DFT results

[r²SCAN] Ag11AlTcO4(PO4)3 in P1: volumetric mass density = 6.19 g/cm3, formation energy ΔEcp relative to the most competing phases = 167 meV atom⁻¹, cohesive energy = 4.25 eV/atom
[r²SCAN] KCu6O8 in P42/nmc: volumetric mass density = 3.37 g/cm3, cohesive energy = 3.83 eV/atom, DOS at EF = 0.23 per eV per atom
[PBEsol] delafossite silver nickelate in R-3m: volumetric mass density = 7.43 g/cm3, formation energy ΔEcp relative to the most competing phases = -20 meV atom⁻¹, DOS at EF = 0.47 per eV per atom
[r²SCAN] La2HfO5 in Pnma: volumetric mass density = 7.16 g/cm3, formation energy ΔEcp relative to the most competing phases = 27 meV atom⁻¹, cohesive energy = 7.32 eV/atom
[r²SCAN] Ta3AuAl2C in Fd-3m: volumetric mass density = 12.91 g/cm3, formation energy ΔEcp relative to the most competing phases = -18 meV atom⁻¹, cohesive energy = 6.57 eV/atom, DOS at EF = 0.32 per eV per atom
[r2SCAN+rVV10] NiTiF8 in C2: volumetric mass density = 3.80 g/cm3, formation energy ΔEcp relative to the most competing phases = 6 meV atom⁻¹, cohesive energy = 4.32 eV/atom
[r²SCAN] Li3Au28Zn18In7 in R3: volumetric mass density = 13.18 g/cm3, formation energy ΔEcp relative to the most competing phases = 38 meV atom⁻¹, cohesive energy = 2.82 eV/atom, DOS at EF = 0.20 per eV per atom
[r2SCAN+rVV10] Tl2Sr(SeO4)2 in R-3m: volumetric mass density = 6.30 g/cm3, formation energy ΔEcp relative to the most competing phases = -7 meV atom⁻¹, cohesive energy = 4.07 eV/atom
[r2SCAN+rVV10] InTe3 in Cmcm: volumetric mass density = 6.73 g/cm3, formation energy ΔEcp relative to the most competing phases = 79 meV atom⁻¹, cohesive energy = 2.73 eV/atom, DOS at EF = 0.35 per eV per atom
[r²SCAN] LiMgAl3P4 in Pmn21: volumetric mass density = 2.23 g/cm3, formation energy ΔEcp relative to the most competing phases = 64 meV atom⁻¹, cohesive energy = 3.80 eV/atom
[r²SCAN] MnPd4 in I4/m: volumetric mass density = 10.69 g/cm3, formation energy ΔEcp relative to the most competing phases = 9 meV atom⁻¹, cohesive energy = 4.22 eV/atom, DOS at EF = 0.97 per eV per atom
[r²SCAN] Na2(NO2)(NO3) in C2: volumetric mass density = 2.28 g/cm3, formation energy ΔEcp relative to the most competing phases = 39 meV atom⁻¹, cohesive energy = 3.83 eV/atom
[r2SCAN+rVV10] KNaHfGeO5 in P21: volumetric mass density = 5.21 g/cm3, formation energy ΔEcp relative to the most competing phases = 23 meV atom⁻¹, cohesive energy = 5.61 eV/atom
[r²SCAN] Ca18OsO19 in R-3: volumetric mass density = 3.95 g/cm3, formation energy ΔEcp relative to the most competing phases = 78 meV atom⁻¹, cohesive energy = 5.64 eV/atom
[r²SCAN] CsBa3Ir6O19 in R3: volumetric mass density = 7.80 g/cm3, formation energy ΔEcp relative to the most competing phases = 29 meV atom⁻¹, cohesive energy = 4.99 eV/atom, DOS at EF = 0.23 per eV per atom
[r2SCAN0] Mg8WO4(SO4)7 in Cmm2: volumetric mass density = 3.46 g/cm3, formation energy ΔEcp relative to the most competing phases = 19 meV atom⁻¹
[r²SCAN] Fe2Pd2Pt in I4/mmm: volumetric mass density = 12.29 g/cm3, formation energy ΔEcp relative to the most competing phases = 2 meV atom⁻¹, cohesive energy = 4.86 eV/atom, DOS at EF = 0.58 per eV per atom
[r2SCAN+rVV10] BaHgTe2 in I4/mcm: volumetric mass density = 6.43 g/cm3, formation energy ΔEcp relative to the most competing phases = 52 meV atom⁻¹, cohesive energy = 3.07 eV/atom
[r²SCAN] lutetium orthovanadate in P21/c, spin-unpolarized: volumetric mass density = 6.69 g/cm3, cohesive energy = 6.52 eV/atom; vs observed: LuVO4 (zircon-type, I41/amd): density 6.266 g/cm³ (single crystal, 296 K, X-ray density, single-crystal X-ray diffraction)
[r²SCAN] Be2Si2C3 in I-4m2: volumetric mass density = 2.98 g/cm3, formation energy ΔEcp relative to the most competing phases = 23 meV atom⁻¹, cohesive energy = 5.95 eV/atom
[r²SCAN] Co2Pt3Ge3 in Pbam: volumetric mass density = 12.82 g/cm3, formation energy ΔEcp relative to the most competing phases = 173 meV atom⁻¹, cohesive energy = 4.95 eV/atom, DOS at EF = 0.34 per eV per atom
[r²SCAN] Ca3Ni20Ge6 in Fm-3m: volumetric mass density = 7.47 g/cm3, cohesive energy = 4.36 eV/atom, DOS at EF = 0.637 per eV per atom
[r²SCAN] Sr11EuBi12Cu12S36 in Pm: volumetric mass density = 5.62 g/cm3, formation energy ΔEcp relative to the most competing phases = 17 meV atom⁻¹, cohesive energy = 3.87 eV/atom
[r²SCAN] ZnAl2O4 spinel in Fd-3m: volumetric mass density = 4.62 g/cm3, formation energy ΔEcp relative to the most competing phases = -66 meV atom⁻¹, cohesive energy = 5.76 eV/atom; vs observed: density 4.55 g/cm³ (gahnite)
[r²SCAN] Na2NiCuAl4Si2 in I4/mmm: volumetric mass density = 3.24 g/cm3, formation energy ΔEcp relative to the most competing phases = 93 meV atom⁻¹, cohesive energy = 3.63 eV/atom, DOS at EF = 0.15 per eV per atom
[r2SCAN+rVV10] TlGaCl6 in P21212: volumetric mass density = 3.47 g/cm3, formation energy ΔEcp relative to the most competing phases = 31 meV atom⁻¹, cohesive energy = 2.78 eV/atom
[r²SCAN] La(CO3)F in P-62c: volumetric mass density = 4.94 g/cm3, formation energy ΔEcp relative to the most competing phases = -40 meV atom⁻¹, cohesive energy = 6.44 eV/atom
[r2SCAN+rVV10] Y2Zr2O6ClF in R-3m: volumetric mass density = 5.22 g/cm3, cohesive energy = 7.10 eV/atom
[optB86b-vdW] Re2Ga3 in I4/mmm: volumetric mass density = 13.25 g/cm3, formation energy ΔEcp relative to the most competing phases = 271 meV atom⁻¹, DOS at EF = 0.76 per eV per atom
[r²SCAN] Hf5Ti2N8 in C2/m: volumetric mass density = 10.54 g/cm3, formation energy ΔEcp relative to the most competing phases = 11 meV atom⁻¹, cohesive energy = 7.20 eV/atom, DOS at EF = 0.24 per eV per atom
[r2SCAN+rVV10] Na3Pd4Sc3Te14 in R3m: volumetric mass density = 6.29 g/cm3, formation energy ΔEcp relative to the most competing phases = 59 meV atom⁻¹, cohesive energy = 3.69 eV/atom, DOS at EF = 0.31 per eV per atom
[r²SCAN] HgMo7Si14N28 in P-6: volumetric mass density = 3.95 g/cm3